formula, symmetry, theory, formation energy referenced to the Cm phases of In₄GaAs₂Sb₃ and Al₄GaAs₂Sb₃ [meV atom⁻¹]
Al₃In₅Ga₂As₄Sb₆, #6, DFT-PBEsol, 5.099